DFT results

With PET-OMAD-S (machine-learned potential), we obtain for tetragonal MgIr2Ga in P4/mmm an average volume per atom of 14.0 Å³/atom.